{"compound": "CH3CH2OH(ads) → CH3CHOH(ads) + H(ads) on Rh(111) at a CH2CHCH2 precoverage of 3.0 nm⁻²", "system": "in-plane cell area 1.01 nm²", "method": "r2SCAN+rVV10//rev-vdW-DF2", "remark": "the same calculation in rev-vdW-DF2 missed its lab check on clean surfaces' barriers; any barrier to entering the layer is left out; the slab's lower magnetic state isn't used", "apparent activation energy relative to the gas-phase reactant [eV]": -0.06}
{"compound": "the reaction CH3OH* → CH2OH* + H* on Ru(0001) precovered with 5.9 CO per nm²", "system": "1.02 nm² cell", "method": "optB88-vdW//rev-vdW-DF2", "remark": "the same calculation in rev-vdW-DF2 missed its lab check on clean surfaces' barriers; any barrier to entering the layer is left out", "apparent activation energy relative to the gas-phase reactant [eV]": -0.16}
{"compound": "the reaction Mo(CH2CHCH2)Cp(CO)2* → Mo(CH2CHCH2)(CO)2* + (Cp)* on Mo(321) precovered with 1.8 CH2CHCH2 per nm²", "system": "1.67 nm² cell", "method": "optB88-vdW//rev-vdW-DF2", "remark": "the same calculation in rev-vdW-DF2 missed its lab check on clean surfaces' barriers; the layer rearranges into a higher form than its reference, and a lower one may exist; the search may have missed a lower arrangement of the layer", "apparent activation energy relative to the gas-phase reactant [eV]": -4.07, "transition-state destabilization relative to the clean surface, both energies referenced to the gas (positive = less stable) [eV]": 0.59}